Computed values

Calculations on ordered In0.5GaAl0.5S3 (R3, #146) with DFT (LDA) (remark: doubtful: it includes the strain energy of another functional's geometry) yield an energy of mixing from Ga3AlS6 and In3AlS6 in the R3 structure of 7.637 meV/atom.